1. ZrCr2Al4 [No. 139], neutral Vac_Cr center, 28-atom simulation cell: MS1 (remark: doubtful) spin polarisation near the Fermi level 2.47 %, net spin moment of the cell 8.429 μB, largest spin moment on one atom 2.978 μB
2. CaFe2Si2(101) surface [No. 139], 3.6 Å thick layer: r2SCAN (remark: doubtful) spin polarisation near the Fermi level 15.13 %
3. PrNiGe2 [No. 63]: r2SCAN spin polarisation near the Fermi level 44.13 %, largest spin moment on one atom 1.967 μB
4. Gd4PdGa12 [No. 229], Sn_Ga center (9-fold site), 1 out of 24: PBEsol (remark: doubtful) spin polarisation near the Fermi level -39.50 %, net spin moment of the cell 55.21 μB
5. Mn2Zn5 [C2/c], (110) surface, 8.6 Å film: HSE06 (remark: not the ground state; doubtful) spin polarisation near the Fermi level -27.36 %
6. FeRh2Al8, (001) film, about 11 Å thick (on the ordered crystal's own axes), with In for the outermost Al: vdW-DF-C09 (remark: doubtful) spin polarisation near the Fermi level 5.78 %, largest spin moment on one atom 0.328 μB
7. terbium dodecaboride [No. 225]: LDA+U (remark: doubtful: differences from other cells or methods may come from unequal k-meshes, smearings or other settings) spin polarisation near the Fermi level -73.01 %
8. CuTl2PbN6O12 [No. 69], neutral Cu_Tl center, 44-atom simulation cell: PBEsol (remark: doubtful: the average over energy may be far from the value at the Fermi level itself, and can even change the other way) spin polarisation near the Fermi level -24.41 %
9. MnSe [R-3m]: r2SCAN (remark: not the ground state) spin polarisation near the Fermi level 16.07 %, largest spin moment on one atom 4.306 μB
10. Co, (0001) film, about 15 Å thick, with Cu for the outermost Co: r2SCAN (remark: doubtful) spin polarisation near the Fermi level -59.16 %
11. ZrTaCo3Ni [No. 160]: PBEsol spin polarisation near the Fermi level -3.38 %, largest spin moment on one atom 0.096 μB, energy of mixing from ZrTaCo4 and ZrTaNi4 in the F-43m structure 3.237 meV/atom
12. Ta5Co [C2/m], (100) surface, 9.6 Å film: HSE06 spin polarisation near the Fermi level 6.50 %, largest spin moment on one atom 1.863 μB
13. zirconium monosulfide [No. 129], Fe_Zr center, 1 out of 16: SCAN+rVV10 spin polarisation near the Fermi level -0.46 %, largest spin moment on one atom 2.524 μB
14. Ca2Cr3O8 [No. 12], neutral Vac_O center (site 2 of 3), 26-atom simulation cell: r2SCAN+rVV10 spin polarisation near the Fermi level 100 %, net spin moment of the cell 14 μB, largest spin moment on one atom 2.135 μB
15. ZrSc3Co8Al4 [No. 221]: PBEsol (remark: doubtful) spin polarisation near the Fermi level 9.91 %
16. pyrochlore Y2V2O7: r2SCAN spin polarisation near the Fermi level 99.96 %, largest spin moment on one atom 0.898 μB
17. EuIn4, (110)-oriented film, thickness ≈ 9 Å, Tl substituted for the outermost In: r2SCAN (remark: doubtful) spin polarisation near the Fermi level 18.01 %
18. Mn2Ga5(100) surface [No. 127], 4.3 Å thick layer: r2SCAN (remark: doubtful) spin polarisation near the Fermi level -10.66 %
19. AuCr4GaS8 [No. 216], Cd_Au center, 1 out of 4: PBEsol (remark: not the ground state; doubtful) spin polarisation near the Fermi level -17.04 %
20. BaYCo4P4 [No. 123], neutral Vac_Y center, 40-atom simulation cell: SOGGA11 spin polarisation near the Fermi level 9.61 %, net spin moment of the cell 5.013 μB, largest spin moment on one atom 0.332 μB
21. Ba2NiOsO6 [No. 225], S_O center, 1 out of 24: HSE06 spin polarisation near the Fermi level 99.52 %, net spin moment of the cell 16 μB, largest spin moment on one atom 1.783 μB
22. CsFeF3 [Pm-3m]: r2SCAN+rVV10 spin polarisation near the Fermi level -100 %, largest spin moment on one atom 3.636 μB
23. LaIrCoO6 [P312]: r2SCAN spin polarisation near the Fermi level -17.95 %, largest spin moment on one atom 1.141 μB
24. ErPdSb [F-43m], Ir substituting for Pd, 1 in 8: r2SCAN spin polarisation near the Fermi level -85.30 %, net spin moment of the cell 23.95 μB, largest spin moment on one atom 2.964 μB